According to r2SCAN on HSE06 geometries, Ca on Ga's site next to Cd on Ga's site in wurtzite GaN in P63mc (charge -1, spin 1/2, about Cs symmetry, nucleus: Ga with 4 N at 1.94 to 1.96 Å, 3.34 Å from the atom with the most spin) (remark: the isotropic part lacks core polarization; in a test radical the isotropic part was over 25% off the all-electron value) has an isotropic hyperfine parameter a(⁶⁹Ga) of -9.16 MHz and an axial hyperfine coupling constant b of ⁶⁹Ga (with A∥ = a + 2b) of 0.49 MHz.